Q: What does DFT-r2SCAN give for a 2D slab of WS₂ (tungsten sulfide)?
A: The calculated band gap is 1.94 eV.

Q: What does rVV10 give for Ga₂Ge₂Te₅ [P-3m1]?
A: The volume is 28.6 Å³/atom.